Simulation summary

amorphous InGaZnO₄ generated with a cooling rate of 3 K/ps, O atom (bonded to 2 In and 1 Ga; 3.00 Å from the defect) at an O vacancy holding one H (charge +1; as H on metal; the missing O was bonded to 2 In and 2 Zn; nearest metals Zn at 1.9 Å, In at 2.0 Å, Zn at 2.3 Å, In at 2.4 Å and Ga at 3.4 Å) by LAK on r2SCAN geometries (remark: such values missed their lab check; a learned potential made the glass) -> ¹⁷O quadrupolar coupling constant C_Q 5.10 MHz
amorphous In-Ga-O with In:Ga = 1:5, O atom (bonded to 1 In and 2 Ga; 2.43 Å from the defect) at an O vacancy (charge +2; the missing O was bonded to 3 Ga; nearest metals Ga at 1.7 Å, Ga at 2.1 Å, Ga at 2.2 Å, Ga at 2.5 Å and Ga at 3.3 Å) by r2SCAN (remark: such values missed their lab check; a learned potential made the glass) -> ¹⁷O quadrupolar coupling constant C_Q 4.13 MHz, EFG asymmetry parameter η 0.46
amorphous In-Ga-O with In:Ga = 1:2, O atom (bonded to 1 In and 2 Ga; 2.78 Å from the defect) at an O vacancy (charge 0; the missing O was bonded to 1 In and 3 Ga; nearest metals Ga at 1.6 Å, Ga at 1.7 Å, Ga at 2.3 Å, In at 2.7 Å and Ga at 3.2 Å) by LAK on r2SCAN geometries (remark: such values missed their lab check; a learned potential made the glass) -> ¹⁷O quadrupolar coupling constant C_Q 5.35 MHz
In-Ga-Zn oxide (amorphous, 4:1:1 metal atomic ratio), O atom (bonded to 2 In and 1 Ga; to 3 In and 1 Ga without the defect; 3.33 Å from the defect) at an O vacancy with one H 4.1 Å away (charge -1; as H on metal; the missing O was bonded to 3 In and 1 Ga; the metals nearest to the vacant site are In at 1.6 Å, In at 1.7 Å, In at 2.5 Å, In at 3.3 Å and In at 3.4 Å) by HSE06 on r2SCAN geometries (remark: such values missed their lab check; a learned potential made the glass; it may ionize in a larger cell; metals trap two of the electrons, and in HSE06 such forms are almost never as stable as charge +1) -> ¹⁷O quadrupolar coupling constant C_Q -2.99 MHz
amorphous In2O3, O atom (bonded to 3 In; to 4 In without the defect; 3.60 Å from the defect) at interstitial H (charge -1; as a hydroxyl; nearest metals In at 2.6 Å, In at 2.7 Å, In at 2.7 Å, In at 2.8 Å and In at 2.9 Å) by LAK on r2SCAN geometries (remark: such values missed their lab check; a learned potential made the glass; it may ionize in a larger cell; metals trap two of the electrons, and in HSE06 such forms are almost never as stable as charge +1; includes a lasting rearrangement of the glass) -> ¹⁷O quadrupolar coupling constant C_Q -4.56 MHz
amorphous Ga-Zn-O with Ga:Zn = 5:1, O atom (bonded to 2 Ga and 1 Zn at 1.82 to 2.07 Å), pristine structure from quench run 8 by HSE06 on r2SCAN geometries (remark: such values missed their lab check; a learned potential made the glass; the sign means little, as η is near 1) -> ¹⁷O quadrupolar coupling constant C_Q 4.51 MHz
amorphous Ga-Zn-O with Ga:Zn = 1:2, O atom (bonded to 1 Ga and 2 Zn; 2.88 Å from the defect) at an O vacancy with one H 2.1 Å away (charge +1; as H on metal; the missing O was bonded to 3 Ga; the metals nearest to the vacant site are Ga at 1.9 Å, Ga at 2.2 Å, Ga at 2.4 Å, Zn at 2.6 Å and Zn at 2.7 Å) by r2SCAN (remark: such values missed their lab check; a learned potential made the glass) -> ¹⁷O quadrupolar coupling constant C_Q 4.63 MHz, EFG asymmetry parameter η 0.78
In-Ga-Zn oxide (amorphous, 1:4:1 metal atomic ratio), O atom (bonded to 2 Ga and 1 Zn at 1.85 to 1.87 Å), pristine structure from quench run 7 by r2SCAN (remark: such values missed their lab check; a learned potential made the glass) -> ¹⁷O quadrupolar coupling constant C_Q 4.25 MHz, EFG asymmetry parameter η 0.23
amorphous In-Ga-O with In:Ga = 2:1, O atom (bonded to 3 In and 1 Ga; 3.24 Å from the defect) at an O vacancy holding one H (charge +1; as H on metal; the missing O was bonded to 3 In and 1 Ga; nearest metals In at 2.2 Å, In at 2.2 Å, In at 2.2 Å, Ga at 2.3 Å and Ga at 4.0 Å) by HSE06 on r2SCAN geometries (remark: such values missed their lab check; a learned potential made the glass) -> ¹⁷O quadrupolar coupling constant C_Q 2.16 MHz
In-Ga-Zn oxide (amorphous, 1:2:1 metal atomic ratio), O atom (bonded to 1 In and 2 Ga; 3.77 Å from the defect) at an O vacancy (charge +2; the missing O was bonded to 1 In and 2 Ga; nearest metals Ga at 2.0 Å, In at 2.4 Å, Ga at 3.0 Å, Ga at 3.1 Å and Ga at 3.2 Å) by r2SCAN (remark: such values missed their lab check; a learned potential made the glass) -> ¹⁷O quadrupolar coupling constant C_Q 4.27 MHz, EFG asymmetry parameter η 0.48
In-Ga-Zn oxide (amorphous, 1:3:6 metal atomic ratio), O atom (bonded to 1 In, 2 Ga and 1 Zn; 3.68 Å from the defect) at an O vacancy holding one H (charge +1; as H on metal; the missing O was bonded to 3 In and 1 Zn; nearest metals In at 2.2 Å, In at 2.5 Å, Zn at 2.5 Å, In at 2.5 Å and In at 3.0 Å) by r2SCAN (remark: such values missed their lab check; a learned potential made the glass; the sign means little, as η is near 1) -> ¹⁷O quadrupolar coupling constant C_Q 1.81 MHz, EFG asymmetry parameter η 0.98
amorphous Ga-Zn-O with Ga:Zn = 1:1, O atom (bonded to 2 Ga and 2 Zn; to 2 Ga and 1 Zn without the defect; 1.59 Å from the defect) at an O vacancy (charge +2; the missing O was bonded to 3 Ga; nearest metals Ga at 1.8 Å, Ga at 1.8 Å, Ga at 2.3 Å, Zn at 3.3 Å and Zn at 3.4 Å) by HSE06 on r2SCAN geometries (remark: such values missed their lab check; a learned potential made the glass; includes a lasting rearrangement of the glass) -> ¹⁷O quadrupolar coupling constant C_Q -3.26 MHz
amorphous In-Zn-O with In:Zn = 5:1, O atom (bonded to 4 In at 2.08 to 2.30 Å), pristine structure from quench run 5 by HSE06 on r2SCAN geometries (remark: such values missed their lab check; a learned potential made the glass) -> ¹⁷O quadrupolar coupling constant C_Q 1.76 MHz
amorphous Ga-Zn oxide (Ga:Zn = 2:1), O atom (bonded to 3 Ga; 2.73 Å from the defect) at an O vacancy holding one H (charge +1; as H on metal; the missing O was bonded to 3 Ga; nearest metals Ga at 1.7 Å, Ga at 2.1 Å, Ga at 3.0 Å, Ga at 3.0 Å and Zn at 3.1 Å) by HSE06 on r2SCAN geometries (remark: such values missed their lab check; a learned potential made the glass) -> ¹⁷O quadrupolar coupling constant C_Q 5.93 MHz
In-Ga-Zn oxide (amorphous, 2:3:1 metal atomic ratio), O atom (bonded to 3 In and 1 Ga at 1.92 to 2.63 Å), pristine structure from quench run 4 by r2SCAN (remark: such values missed their lab check; a learned potential made the glass) -> ¹⁷O quadrupolar coupling constant C_Q 2.49 MHz, EFG asymmetry parameter η 0.74
amorphous In-Ga-Zn oxide (In:Ga:Zn = 5:1:6), O atom (bonded to 2 In and 2 Zn; to 1 In and 3 Zn without the defect; 2.81 Å from the defect) at an O vacancy (charge 0; the missing O was bonded to 1 In and 2 Zn; nearest metals In at 1.3 Å, Zn at 1.7 Å, Zn at 2.7 Å, Zn at 2.8 Å and Zn at 3.2 Å) by HSE06 on r2SCAN geometries (remark: such values missed their lab check; a learned potential made the glass; includes a lasting rearrangement of the glass) -> ¹⁷O quadrupolar coupling constant C_Q -1.49 MHz
In-Ga-Zn oxide (amorphous, 1:1:2 metal atomic ratio), O atom (bonded to 2 In and 2 Zn; 2.64 Å from the defect) at an O vacancy holding one H (charge +1; as H on metal; the missing O was bonded to 1 In, 1 Ga and 2 Zn; nearest metals Ga at 1.8 Å, Zn at 2.2 Å, In at 2.5 Å, Zn at 2.9 Å and Ga at 3.2 Å) by HSE06 on r2SCAN geometries (remark: such values missed their lab check; a learned potential made the glass) -> ¹⁷O quadrupolar coupling constant C_Q -2.68 MHz
amorphous In-Ga oxide (In:Ga = 1:1), O atom (bonded to 1 In and 2 Ga; 3.72 Å from the defect) at interstitial H (charge +1; as a hydroxyl; nearest metals Ga at 2.4 Å, Ga at 2.4 Å, In at 2.8 Å, In at 2.9 Å and Ga at 3.0 Å) by LAK on r2SCAN geometries (remark: such values missed their lab check; a learned potential made the glass; includes a lasting rearrangement of the glass) -> ¹⁷O quadrupolar coupling constant C_Q 5.32 MHz
amorphous In-Zn-O with In:Zn = 1:1, O atom (bonded to 2 In and 2 Zn at 1.94 to 2.21 Å), pristine structure from quench run 6 by r2SCAN (remark: such values missed their lab check; a learned potential made the glass) -> ¹⁷O quadrupolar coupling constant C_Q -1.53 MHz, EFG asymmetry parameter η 0.32
amorphous In-Zn-O with In:Zn = 1:2, O atom (bonded to 1 In and 2 Zn; 2.85 Å from the defect) at interstitial H (charge -1; as H on metal; nearest metals Zn at 1.6 Å, In at 1.8 Å, Zn at 2.3 Å, Zn at 3.3 Å and In at 3.4 Å) by r2SCAN (remark: such values missed their lab check; a learned potential made the glass; usually not the lowest form at this charge) -> ¹⁷O quadrupolar coupling constant C_Q 3.64 MHz, EFG asymmetry parameter η 0.35
amorphous In-Zn-O with In:Zn = 2:1, O atom (of a hydroxyl; neighbours In at 2.17 Å (which has 6 O), In at 2.23 Å (6 O); H at 0.986 Å; 0.99 Å from the defect) at interstitial H (charge -1; as a hydroxyl; nearest metals Zn at 2.5 Å, In at 2.6 Å, In at 2.6 Å, Zn at 2.7 Å and In at 2.9 Å) by HSE06 on r2SCAN geometries (remark: such values missed their lab check; a learned potential made the glass; it may ionize in a larger cell; metals trap two of the electrons, and in HSE06 such forms are almost never as stable as charge +1; includes a lasting rearrangement of the glass) -> ¹⁷O quadrupolar coupling constant C_Q -5.00 MHz, EFG asymmetry parameter η 0.73
amorphous In-Zn-O with In:Zn = 1:5, O atom (bonded to 1 In and 3 Zn; 2.99 Å from the defect) at an O vacancy holding one H (charge +1; as H on metal; the missing O was bonded to 4 Zn; nearest metals Zn at 1.9 Å, Zn at 2.0 Å, Zn at 2.1 Å, Zn at 3.1 Å and Zn at 3.1 Å) by LAK on r2SCAN geometries (remark: such values missed their lab check; a learned potential made the glass) -> ¹⁷O quadrupolar coupling constant C_Q 2.48 MHz
amorphous In-Ga-Zn oxide (In:Ga:Zn = 3:2:1), O atom (bonded to 2 In and 1 Ga; to 2 In and 2 Ga without the defect; 3.62 Å from the defect) at interstitial H (charge -1; as a hydroxyl; nearest metals Ga at 2.3 Å, In at 2.3 Å, In at 2.6 Å, In at 2.9 Å and Ga at 2.9 Å) by HSE06 on r2SCAN geometries (remark: such values missed their lab check; a learned potential made the glass; it may ionize in a larger cell; metals trap two of the electrons, and in HSE06 such forms are almost never as stable as charge +1) -> ¹⁷O quadrupolar coupling constant C_Q 2.69 MHz
In-Ga-Zn oxide (amorphous, 2:1:3 metal atomic ratio), O atom (bonded to 1 Ga and 3 Zn; 2.76 Å from the defect) at an O vacancy holding one H (charge -1; as H on metal; the missing O was bonded to 2 In and 1 Ga; nearest metals Ga at 2.0 Å, In at 2.4 Å, In at 2.4 Å, Zn at 3.1 Å and Ga at 3.1 Å) by HSE06 on r2SCAN geometries (remark: such values missed their lab check; a learned potential made the glass; it may ionize in a larger cell; metals trap two of the electrons, and in HSE06 such forms are almost never as stable as charge +1; includes a lasting rearrangement of the glass) -> ¹⁷O quadrupolar coupling constant C_Q -2.99 MHz